| Compound | Symmetry | System | Theory | Remark | Result |
|---|---|---|---|---|---|
| GaGeIn8La6 | #87 | - | optB88-vdW | - | density of states N(E) averaged over approximately EF ± 0.4 eV 0.664 states/eV per atom; alloy formation enthalpy from the I4/mcm parent compounds La3In4Ge and La3In4Ga -8.520 meV per atom |
| Bi2Pb2Te5 | #8 | (010) slab, thickness t = 9.5 Å | PBE | doubtful: it includes the strain energy of another functional's geometry | specific surface energy 0.19 J/m² |
| SnPtS2Se2 | P2/m | sheet, 2 layers | LDA | - | CBM depth below vacuum 5.02 eV |
| ZrMo2O8 | P-3m1 | sheet, 1 layer | LDA | - | CBM depth below vacuum 5.85 eV |